r2SCAN+rVV10 predicts that the band of the Si-O stretch of OH bonded to Si (mixed with the bend of OH bonded to Si; motion of the slab's own bonds; 5 modes per cell) at the reacting site before the step O-SiMe3* + Sn(NMe2)4 → O-Sn(NMe2)3* + SiMe3(NMe2) (earlier: SiMe3(NMe2) binds at O-H and loses NMe2 as HNMe2) on (101) surface of α-cristobalite SiO2 with 4.9 Q³ silanols/nm² (supercell cross-section 1.6 nm²) (remark: not checked against measurements) has an infrared intensity I⊥ (per cell, field perpendicular to the surface plane) of 380 km/mol.

r2SCAN on HSE06 geometries predicts that Ta at a substitutional site (TaGe) in germanium (lattice fixed at experiment, -1 charge state, S = 1, symmetry close to Td) has a net unpaired spin on all germanium atoms combined of 0.62 electrons and a net unpaired spin on all tantalum atoms combined of 1.38 electrons.

rev-vdW-DF2 predicts that substitutional defect Bi_Mo in an unsupported 2H-MoTe2 sheet one monolayer thick (remark: not checked against measurements) has a formation energy when neutral (from solid Bi and bcc Mo) of 3.60 eV.

ωB97X-D3(BJ) gives the gas-phase abstraction Sc(Me-amd)3 + CH3 → Sc(CH3NC(CH2)NCH3)(Me-amd)2 + CH4 (Me-amd: N,N'-dimethylacetamidinate) a ΔSr(T = 298 K, P = 1 bar) of 9.8 J/(mol K) and a ΔZPE of reaction of 1.6 kJ mol⁻¹.

r2SCAN+rVV10 gives t-phase ZrO2 (P42/nmc) with 6.25% Ca (cation-site basis) and 3.12% compensating O vacancies (O-site basis) (in-plane lattice fixed to the polar phase's (001) plane at 0% biaxial strain, most stable orientation of this phase, one Zr30Ca2O62 special quasirandom structure) (remark: the tetragonal cell is distorted, and is tetragonal only on average) a mass per unit volume of 5.791 g/cc and an effective polar phonon frequency ω_eff of 254 1/cm.

r2SCAN+rVV10 gives an S atom (in C2H5S; bonded to C, and to 3 W of the surface) of reacted EtSH (split into C2H5S (on W) and H (on W)) on W(110) surface with a 1/2 ML (2×1) oxygen overlayer in threefold sites (coverage 0.88 × 10¹⁴ cm⁻²) (remark: other products may be lower) a S–C bond length of 1.86 angstrom, a shortest S–W bond length to the surface of 2.40 angstrom, a length of the longest bond from sulfur to surface tungsten of 2.51 angstrom and a height above the topmost non-hydrogen atom of the adsorbate-free surface of 0.7 angstrom.

a mean-field microkinetic model on r2SCAN+rVV10//rev-vdW-DF2 (worse than guessing on published processes) predicts that thermal ALD of RhSi on Si-terminated MnP-type RhSi(011) (axes b < a < c) from Rh(acac)(CO)2, then SiCl4, then H2 (doses: 10 Pa for 2 s then 100 Pa for 10 s then 100 Pa for 10 s, with 5 s purges, acac: acetylacetonate) (remark: this model missed its lab check; growth from the precursor alone may be false; the precursor already loosens a ligand as it lands; the model has no sink for the precursor's carbon, so any that stays limits growth; self-limited growth, off the film's composition) has a net areal density of Rh atoms added per cycle at 400 °C of 3.3 atoms/nm².

r²SCAN predicts that an O atom (bonded to 2 In, 1 Ga and 1 Zn; 3.22 Å from the defect) at an O vacancy holding one H (charge +1; as H on metal; the missing O was bonded to 3 In and 1 Zn; nearest metals In at 2.1 Å, In at 2.2 Å, Zn at 2.6 Å, In at 2.7 Å and Zn at 2.9 Å) in amorphous In-Ga-Zn-O (In:Ga:Zn = 3:1:1) (remark: such values missed their lab check; a learned potential made the glass) has a C_Q (e²qQ/h) of ¹⁷O of -2.08 MHz and a η (EFG) of 0.77.